Computed values

RPBE//rev-vdW-DF2 run on reaction Ru(EtCp)(dmpd)* → Ru(dmpd)* + (EtCp)* on Ru(10-15) precovered with 5.9 CO per nm², 1.69 nm² cell, dmpd: 2,4-dimethylpentadienyl (remark: no saddle was found on the path; the reactant is unbound in this method, so this means little; the top lies below the separated reactants or products) finished: energy of the proposed path's top above the adsorbed reactant = -0.10 eV